Calculated properties

crystal  symmetry  case  functional  remark  E_form [eV atom⁻¹]  experiment
Cu₄Ga₂ScZr  P6̄m2, no. 187  -  BEEF-vdW  doubtful: it includes the strain energy of another functional's geometry  -0.31  -
GaInS₃  Cc, no. 9  -  PET-OMat-S+D3(BJ) (machine-learned potential)  -  -0.69  -
Ba5SSe4  Immm  -  LAK  doubtful: it includes the strain energy of another functional's geometry  -2.34  -
C₈Si₅Ti₃  P3m1, no. 156  -  HSE06  -  -0.20  -
ordered AlP₀.₆Sb₀.₄  Imm2, no. 44  -  PET-OMat-S (machine-learned potential)  -  -0.39  -
GePdSe₃  C2/m, no. 12  -  SCAN  doubtful: it includes the strain energy of another functional's geometry  -0.35  -
Zr2MoRh  Fm-3m  -  OFR2  doubtful: it includes the strain energy of another functional's geometry  -0.43  -
In₂Rh  Fm3̄m, no. 225  -  r2SCAN+SOC  -  -0.40  -
Mo₆Ta₂W  C2/m, no. 12  -  r2SCAN-L  doubtful: it includes the strain energy of another functional's geometry  -0.09  -
P₂PdSi₃  P1, no. 1  -  r2SCAN  -  -0.29  -
CNTa₂  P6̄m2, no. 187  -  OFR2  doubtful: it includes the strain energy of another functional's geometry  -0.86  -
As₃La₈PSe₄  C2, no. 5  -  HSE06  doubtful: it includes the strain energy of another functional's geometry  -2.07  -
LaNiSiSn  Cmcm, no. 63  -  SOGGA  doubtful: it includes the strain energy of another functional's geometry  -0.83  -
ordered W₀.₅Mo₀.₅STe  P2/m, no. 10  two-dimensional (2D) nanosheet, number of layers: 1  r2SCAN+D3(BJ)  -  -0.44  -
β-FeSi₂  -  -  PBEsol  -  -0.56  formation enthalpy = -18.6 kcal/mol, or -0.269 eV/atom (298 K)
Be₂SSe₄Zn₃  I4̄m2, no. 119  -  SevenNet-l3i5 (machine-learned potential)  -  -0.76  -